According to r2SCAN+rVV10, H_O in hexagonal Zr3O [No. 182] (sublattice concentration 1/6) has a DOS near EF (about ±0.4 eV) of 0.663 states/eV per atom.
At the PBEsol level, Cl substituting for O (site 3 of 3) in LaLuSc2O6 [Imm2] (1 in 18) shows a substitutional energy of 4.7 eV.
According to HSE06, In2Al3P2As3 [Cm] has a theoretical maximum gap around the Fermi energy of 2.019 eV and a theoretical energy gap between occupied and unoccupied states of 2.019 eV.
According to HSE06, neutral H_i in cubic KAt (potassium astatide) [No. 225] (supercell of 32 atoms) has a theoretical maximum gap around the Fermi energy of 2.772 eV, a theoretical energy gap between occupied and unoccupied states of 2.772 eV and a total magnetic moment per cell of 1 Bohr magnetons.
At the r2SCAN level, Ta_Ca (10-fold site) in orthorhombic Ca3SiO [No. 74] (sublattice concentration 1/18) shows a total magnetic moment per cell of 2.937 Bohr magnetons.
At the r2SCAN level, neutral Ru_Bi in trigonal Zr6RuBi2 [No. 157] (supercell of 27 atoms) shows a DOS near EF (about ±0.4 eV) of 0.917 states/eV per atom.
According to HSEsol+SOC, monoclinic Ag5F3Br2 [No. 12] has a theoretical Eg (direct) of 1.405 eV.
According to TM, orthorhombic Sr2CuO3 (distrontium copper trioxide) [No. 71] has a DOS near EF (about ±0.4 eV) of 0.129 states/eV per atom.
According to SG4, neutral V_Mo (site 4 of 5) in tetragonal TaWMo5 [No. 107] (35-atom host supercell, chemical potentials taken from the elemental phases) (remark: doubtful: it includes the strain energy of another functional's geometry) has a defect formation energy of 4.1 eV.
At the r2SCAN level, a cubic RuPtP(110) slab [No. 216] (7.8 Å thick) shows a surface energy γ of 1.8 J/m2.
At the HSE06 level, Ag_Mg in tetragonal Mg2Sc3Cu [No. 123] (sublattice concentration 1/8) shows a DOS near EF (about ±0.4 eV) of 0.586 states/eV per atom.
At the HSE06 level, S_Se (next to 3 Ba, 2 Ca and 1 Sr) in monoclinic Ba2SrCaSe4 [No. 10] (sublattice concentration 1/24) shows a substitutional energy of 0.0 eV.
According to r2SCAN+SOC, neutral V_C (site 1 of 4) in monoclinic Hf3Ta4C7 [No. 12] (42-atom host supercell, chemical potentials taken from the elemental phases) (remark: doubtful: it includes the strain energy of another functional's geometry) has a defect formation energy of 1.0 eV.
According to HSE06, the (100) surface of ScNbCo2Sb2 [Pmn21] (10.5 Å film) has a theoretical band gap of 0.6 eV.
At the PET-MAD-S 1.6 (machine-learned potential) level, L12 TaIr3 shows a Voigt–Reuss–Hill shear modulus of 208.9 GPa, a Young's modulus (Voigt–Reuss–Hill average) of 499.3 GPa, an elastic stiffness coefficient c11 of 498.2 GPa, an elastic stiffness coefficient c12 of 160.4 GPa, an elastic stiffness coefficient c44 of 240.7 GPa and a Poisson's ratio (Hill) of 0.195.
At the r2SCAN level, monoclinic Mg4ZnS3Se2 [No. 8] (remark: doubtful) shows a reciprocal of the direction-averaged inverse hole effective mass of 0.679 m_0.
According to HSEsol, a thin film exposing the (100) face of Fe2Co3Ni2 (thickness: approx. 8 Å, indexing: ordered cell) has an electron work function of 3.9 eV.
According to PBEsol+DMFT, wolframite-type indium orthovanadate [No. 13] has a theoretical band gap of 2.5 eV.
At the r2SCAN+SOC level, W_Mo in trigonal TaMoSi2C4 [No. 156] (sublattice concentration 1/4) shows a DOS near EF (about ±0.4 eV) of 0.332 states/eV per atom.
At the PBEsol+DMFT level, neutral V_Hf in cubic HfFePtAl [No. 216] (supercell of 32 atoms) shows a long-time d-shell moment in the paramagnet (maximum over sites) of 2.413 Bohr magnetons and a largest instantaneous d-shell magnetic moment of 2.624 Bohr magnetons.
According to vdW-DF3-opt1, Si_Ge in chalcopyrite magnesium germanium diarsenide (sublattice concentration 1/8) has a substitutional energy of -0.2 eV.
According to TM, Ti substituting for Zr in Zr2C [P-3m1] (12.5% Ti) has a DOS near EF (about ±0.4 eV) of 0.816 states/eV per atom.
At the HSE12 level, the (100) surface of Hf4ZrC2N3 [C2/m] (18.6 Å film) shows an electron work function of 3.8 eV.
At the r2SCAN+rVV10 level, B20 nickel monosilicide shows a DOS near EF (about ±0.4 eV) of 0.320 states/eV per atom.